{"compound": "Si-N cleavage reaction in the SiN_x wet etch by aqueous H3PO4 (model cluster SiF3-NHSiF3)", "system": "1 M etchant, 3 more waters treated explicitly, associative channel, distinct from the lowest-lying path found", "method": "ωB97M-V/C-PCM//B3LYP-D4", "remark": "this method missed its lab check; ωB97M-V's Si-N barriers are far below those from measured etch rates", "Gibbs energy barrier at 25 °C (largest rise from the reactants or any minimum reached first) [kJ/mol]": 48.4}
{"compound": "HF-mediated Si–N bond scission in the SiCN model cluster SiF3-NHCH3 in water", "system": "1 M etchant, 3 more waters treated explicitly, associative channel, distinct from the lowest-lying path found", "method": "ωB97M-V/SMD//B3LYP-D4", "remark": "this method missed its lab check; rough, as a constrained structure stands in for a saddle; ωB97M-V's Si-N barriers are far below those from measured etch rates", "Gibbs energy barrier at 25 °C (largest rise from the reactants or any minimum reached first) [kJ/mol]": 77.9}